* gaseous SiH2(NiPr2), name: (diisopropylamido)dihydridosilicon: binary-encounter-Bethe (BEB) theory on Hartree-Fock orbitals with an ωB97M-V threshold (remark: not checked against measurements) maximum of the total ionization cross section σ_ion(E) for electron collisions 21.7 Å², peak position of the electron-impact ionization cross section 73 eV
* gaseous CdO, name: cadmium monoxide: binary-encounter-Bethe (BEB) theory on Hartree-Fock orbitals with an ωB97M-V threshold (remark: not checked against measurements; spin-contaminated) maximum of the total ionization cross section σ_ion(E) for electron collisions 5.64 Å², peak position of the electron-impact ionization cross section 90 eV